{"formula": "amorphous In-Ga oxide (In:Ga = 2:1)", "case": "In atom (bonded to 5 O; 2.77 Å from the defect) at interstitial H (charge +1; as a hydroxyl; nearest metals Ga at 2.6 Å, In at 2.7 Å, In at 2.8 Å, In at 2.8 Å and Ga at 3.1 Å)", "xc": "HSE06 on r²SCAN geometries", "remark": "such values missed their lab check, which had only other elements; a learned potential made the glass", "quadrupole coupling C_Q of ¹¹⁵In [MHz]": 113}